First-principles data

Ag8 Ba3 [Immm, No. 71]
functional: AM05
remark: doubtful: it includes the strain energy of another functional's geometry
energy of formation: -0.2 eV/atom

Co1 Si1 Sr1 [P4/nmm, No. 129]
functional: DFT-PBEsol
energy of formation: -0.5 eV/atom

Mg4Ag3Sn [R-3m]
functional: hybrid DFT (HSE06)
remark: doubtful: it includes the strain energy of another functional's geometry
energy of formation: -0.2 eV/atom

La2GeI2 [R-3m], sheet, 1 layer
functional: MACE-MPA-0 (machine-learned potential)
remark: doubtful: it includes the strain energy of another functional's geometry
energy of formation: -1.4 eV/atom

Bi3 In1 Se6 [P2_1/m, No. 11]
functional: DFT-PBEsol
energy of formation: -0.3 eV/atom

Al2 Ni2 Sc1 [P4/nmm, No. 129]
functional: DFT-PBEsol
energy of formation: -0.5 eV/atom

Ag1 Ca6 Cu14 Mg1 Zn2 [R3m, No. 160]
functional: DFT-PBEsol
energy of formation: -0.1 eV/atom

Ga1 In1 S2 [I4/mcm, No. 140]
functional: SCAN
remark: doubtful: it includes the strain energy of another functional's geometry
energy of formation: -0.6 eV/atom